Computed values

free-standing (110) slab of tetragonal (P42/nmc) Hf0.5Zr0.5O2 with 6 cation layers, indexed with a = 3.6 Å, b = 3.6 Å, c = 5.2 Å, alternating Hf/Zr layers, coverage of 1 NH3 per 26 Å² surface cell on each side; HSE06 on r2SCAN+rVV10 geometries (remark: not checked against measurements; it may have no barrier to the lower form; sensitive to the arrangement of H; only metastable; the k-mesh can miss a band edge); bulk-referenced electron affinity (average of the two surfaces): 1.48 eV
free-standing (112) slab of tetragonal (P42/nmc) ZrO2 with 8 cation layers, 3 adsorbed HF per face per 37 Å² surface unit cell, indices based on a 3.6 × 3.6 × 5.2 Å unit cell; one-shot HSE06 on r2SCAN+rVV10 orbitals and geometries (remark: not checked against measurements; it may have no barrier to the lower form; sensitive to the arrangement of H; only metastable; the k-mesh can miss a band edge); bulk-referenced electron affinity (average of the two surfaces): 2.92 eV
free-standing (100) slab of polar orthorhombic (Pca21) HfO2 with 6 cation layers, peroxide-type oxygen adsorption on both sides, 2 O per side per 25 Å² cell, polar c-axis; HSE06 on r2SCAN+rVV10 geometries (remark: not checked against measurements; the k-mesh can miss a band edge); bulk-referenced electron affinity (average of the two surfaces): 3.85 eV